- solid Ru(C12H27P)2(C3H5O3)2(CO)2 (C12H27P has SMILES CCCCP(CCCC)CCCC, C3H5O3 has SMILES COCC(=O)[O-]), crystalline molecular solid, C2/c symmetry, primitive-cell Z = 2: r²SCAN-D4//rev-vdW-DF2 (remark: the same calculation in rev-vdW-DF2 missed its lab check on differences between like compounds) electronic sublimation energy (no vibrational corrections) 199.5 kJ/mol, molar enthalpy of sublimation at T = 298 K, taken as the electronic sublimation energy minus 2RT 194.5 kJ/mol, ΔE_disp (D4 part of the static sublimation energy) 126.2 kJ/mol
- sublimation Al2(C6H11O)2Cl4(s) → Al2(C6H11O)2Cl4(g) (C6H11O has SMILES [O-]C1CCCCC1), P-1 phase, molecular solid, 1 formula unit in each primitive cell: rev-vdW-DF2 (remark: this method missed its lab check on differences between like compounds; this functional's sublimation energies depend on the pseudopotentials) electronic sublimation energy (no vibrational corrections) 145.6 kJ/mol, molar enthalpy of sublimation at T = 298 K 142.0 kJ/mol, crystal dissociation energy into unrelaxed monomers 150.4 kJ/mol, ΔE_intra (crystal conformation → relaxed gas-phase conformation) -4.8 kJ/mol
- sublimation of Nb2Cl10, crystalline molecular solid, P21/c symmetry, primitive-cell Z = 2: r²SCAN-D4//rev-vdW-DF2 (remark: the same calculation in rev-vdW-DF2 missed its lab check on differences between like compounds) electronic sublimation energy (no vibrational corrections) 96.4 kJ/mol, molar enthalpy of sublimation at T = 298 K 91.4 kJ/mol, ΔE_disp (D4 part of the static sublimation energy) 63.1 kJ/mol
- GeCl4 in the solid state, crystalline molecular solid, P21/c symmetry, primitive-cell Z = 4: r²SCAN-D4//rev-vdW-DF2 (remark: the same calculation in rev-vdW-DF2 missed its lab check on differences between like compounds) electronic sublimation energy (no vibrational corrections) 45.1 kJ/mol, molar enthalpy of sublimation at T = 298 K 40.2 kJ/mol, ΔE_disp (D4 part of the static sublimation energy) 30.2 kJ/mol
- solid Mo(C9H15N2Si)2O2 (C9H15N2Si has SMILES Cc1cccc([N-][Si](C)(C)C)n1), crystalline molecular solid, P21/c symmetry, primitive-cell Z = 4: rev-vdW-DF2 (remark: this method missed its lab check on differences between like compounds; this functional's sublimation energies depend on the pseudopotentials) electronic sublimation energy (no vibrational corrections) 162.7 kJ/mol, molar enthalpy of sublimation at T = 298 K, taken as the electronic sublimation energy minus 2RT 157.8 kJ/mol, crystal dissociation energy into unrelaxed monomers 169.8 kJ/mol, ΔE_intra (crystal conformation → relaxed gas-phase conformation) -7.1 kJ/mol
- the sublimation 1/2 Cu2(C15H28N3)2(s) → CuC15H28N3(g) (C15H28N3 has SMILES CN(C)C(=NC1CCCCC1)[N-]C1CCCCC1), molecular crystal, space group P-1, 2 formula units per primitive cell: PBE0-D4//rev-vdW-DF2 (remark: the same calculation in rev-vdW-DF2 missed its lab check on differences between like compounds) electronic sublimation energy (no vibrational corrections) 304.1 kJ/mol, molar enthalpy of sublimation at T = 298 K, taken as the electronic sublimation energy minus 2RT 299.2 kJ/mol
- solid C2H6Cl3NOSi (SMILES CN(C)O[Si](Cl)(Cl)Cl), crystalline molecular solid, P21/c symmetry, primitive-cell Z = 8: rev-vdW-DF2 (remark: this method missed its lab check on differences between like compounds; this functional's sublimation energies depend on the pseudopotentials) electronic sublimation energy (no vibrational corrections) 68.0 kJ/mol, molar enthalpy of sublimation at T = 298 K, taken as the electronic sublimation energy minus 2RT 63.0 kJ/mol, crystal dissociation energy into unrelaxed monomers 68.4 kJ/mol, ΔE_intra (crystal conformation → relaxed gas-phase conformation) -0.4 kJ/mol
- the sublimation 1/2 Al2(C7H16NO2)2(Me)4(s) → AlC9H22NO2(g) (C7H16NO2 has SMILES COCCNCC(C)(C)[O-]), molecular crystal, space group P-1, 2 formula units per primitive cell: r²SCAN+rVV10//rev-vdW-DF2 (remark: the same calculation in rev-vdW-DF2 missed its lab check on differences between like compounds) electronic sublimation energy (no vibrational corrections) 145.8 kJ/mol, molar enthalpy of sublimation at T = 298 K, taken as the electronic sublimation energy minus 2RT 140.8 kJ/mol
- Mo(C6H6)(CO)3 in the solid state, crystalline molecular solid, P21/m symmetry, primitive-cell Z = 2: r²SCAN+rVV10//rev-vdW-DF2 (remark: the same calculation in rev-vdW-DF2 missed its lab check on differences between like compounds) electronic sublimation energy (no vibrational corrections) 119.3 kJ/mol, molar enthalpy of sublimation at T = 298 K 112.3 kJ/mol
- sublimation Ga2(tBu)4(C2H6NO)2(s) → Ga2(tBu)4(C2H6NO)2(g) (C2H6NO has SMILES CN(C)[O-]), crystalline molecular solid, P-1 symmetry, primitive-cell Z = 2: rev-vdW-DF2 (remark: this method missed its lab check on differences between like compounds; this functional's sublimation energies depend on the pseudopotentials) electronic sublimation energy (no vibrational corrections) 146.9 kJ/mol, molar enthalpy of sublimation at T = 298 K, taken as the electronic sublimation energy minus 2RT 141.9 kJ/mol, crystal dissociation energy into unrelaxed monomers 149.4 kJ/mol, ΔE_intra (crystal conformation → relaxed gas-phase conformation) -2.5 kJ/mol
- Al(C4H10O)Cl3 (solid, SMILES for C4H10O: CCOCC), crystalline molecular solid, P21/c symmetry, primitive-cell Z = 4: rev-vdW-DF2 (remark: this method missed its lab check on differences between like compounds; this functional's sublimation energies depend on the pseudopotentials) electronic sublimation energy (no vibrational corrections) 99.0 kJ/mol, molar enthalpy of sublimation at T = 298 K 94.9 kJ/mol, crystal dissociation energy into unrelaxed monomers 105.4 kJ/mol, ΔE_intra (crystal conformation → relaxed gas-phase conformation) -6.4 kJ/mol
- sublimation Al2(OtBu)6(s) → Al2(OtBu)6(g), molecular crystal, space group P-1, 1 formula unit per primitive cell, hypothetical packing copied from the In analogue, an ordered model of a disordered crystal: PBE0-D4//rev-vdW-DF2 (remark: the same calculation in rev-vdW-DF2 missed its lab check on differences between like compounds) electronic sublimation energy (no vibrational corrections) 111.1 kJ/mol, molar enthalpy of sublimation at T = 298 K 107.9 kJ/mol, ΔE_disp (D4 part of the static sublimation energy) 138.6 kJ/mol